Computed values

According to PBE0-D3(BJ), gaseous Bi(SiH3)3 has a d(Bi-Si), centre to ligand of 2.650 Å, a q(Bi) of the central atom, IAO of 0.02 e and a Bader charge of the central Bi atom of -0.08 e.